Simulation summary

Within HSE06 ΔSCF on r2SCAN+rVV10 geometries, a surface Ga atom (bonded to 3 O, and to N of the adsorbate; 1.1 Å below the adsorbate-free surface's top heavy atom) beside reacted SiH3(NiPr2) (split into C6H16NSi (on Ga and O) and H (on Zn)) on bare amorphous InGaZnO4 (coverage 0.86 per nm²) (remark: its lab check passed, but had no case like this; one small patch, and a learned potential made the glass; its calibration, in a metal, may not carry over; other products may be lower) is found to have a Ga 2p3/2 core-level binding energy (CLBE, from the surface's pre-adsorption vacuum level, aligned to one measured peak) of 1124.16 eV.
Within r2SCAN ΔSCF on r2SCAN+rVV10 geometries, a surface Ga atom (bonded to 3 N, and to N of the adsorbate; level with the adsorbate-free surface's top heavy atom; Ga-N 1.87 to 1.98 Å, Ga-adsorbate N 2.04 Å; one of 2 alike) beside the adsorbed product of the step Hf(NMe2)4 → Hf(NMe2)3* + NMe2* on bare GaN(10-10) (coverage 1.01 per nm²) (remark: its lab check passed, but had no case like this; its calibration, in a metal, may not carry over; the product may have lower forms) is found to have a Ga 2p3/2 core-level binding energy (CLBE, from the surface's pre-adsorption vacuum level, aligned to one measured peak) of 1121.65 eV.